hydroxylated monoclinic HfO2(-111), with 2.3 terminal OH and 2.3 bridging OH per nm², Br atom (bonded to Br, and to Hf of the surface) of intact adsorbed Br2, coverage 0.76 per nm² by r²SCAN+rVV10 → bond length Br-Br 2.39 Å, bond length Br-Hf (to the surface) 3.20 Å, height above the adsorbate-free surface's top heavy atom 1.1 Å